PBEsol+DMFT gives Co4NiAg3 [#65] a largest lasting moment of a d shell in the paramagnet of 1.563 μB, a largest instantaneous moment of a d shell of 1.833 μB and a mass enhancement of the quasiparticles of 6.599.